When Ti2VMoC4 (P2/m) is calculated with PBEsol, the volume is 9.6 Å³ per atom.